First-principles data

## Zr-Al compound Zr4Al3 [P6/mmm, No. 191], Al-rich by 0.2 at.%
RPBE + dilute-defect thermodynamics results
remark: the same calculation in r2SCAN missed its lab check on diffusion in compounds
effective activation energy of Zr vacancy diffusion along the c axis at 300 °C (formation + migration): 1.68 eV

## ZrSi (zirconium silicide) [Cmcm, No. 63], Zr-rich by 0.2 at.%
RPBE + dilute-defect thermodynamics results
remark: the same calculation in r2SCAN missed its lab check on diffusion in compounds; a lower path may exist
E_a^eff (V_Zr, a axis, 300 °C), formation + migration: 7.07 eV
E_a = E_f + E_m for diffusion along [100] mediated by Si antisite-vacancy pairs at 300 °C, effective value: 12.79 eV
effective activation energy for Zr interstitial-mediated diffusion along the a axis at 300 °C (formation + migration): 7.34 eV